Computed values

Within DD-PBE0 on HSE06 geometries, the Zn_C defect in cubic diamond (carbon) (charge -1, spin 1/2, about C3v symmetry, nucleus: C with 4 C at 1.53 to 1.55 Å, 2.35 Å from the atom with the most spin, mean of 3 alike) is found to have a carbon-13 contact hyperfine coupling of 27.8 MHz, a dipolar part of the ¹³C hyperfine interaction, (A∥ − A_iso)/2 of 4.70 MHz and an integrated spin magnetization in the atom's Voronoi volume of 0.035 electrons.

Within r²SCAN on HSE06 geometries, the (Al_Si + Ge_Si) complex in 4H-silicon carbide in No. 186 (4H polytype, charge 0, spin 1/2, on the hexagonal site of Si and the hexagonal site of Si, about C1 symmetry, nucleus: C with 3 Si at 1.85 to 1.87 Å and 1 Al at 2.01 Å, with the most spin) (remark: probably depends on the cell's size; in a test radical the isotropic part was over 25% off the all-electron value) is found to have a carbon-13 contact hyperfine coupling of 17.2 MHz and a dipolar part of the ¹³C hyperfine interaction, (A∥ − A_iso)/2 of 13.0 MHz.